Compound; Method; Remark; Defect formation energy (DFE) [eV]
threefold vacancy beside Sn and Sc in polar HfO2 at Δμ(O) = −2 eV; VASP (PBEsol, Makov-Payne); Fermi level 2 eV below the conduction edge; 1.55
threefold vacancy beside Sc in ZrO2 at Δμ(O) = −4 eV; VASP (PBEsol, Makov-Payne); Fermi level 2 eV below the conduction edge; 0.419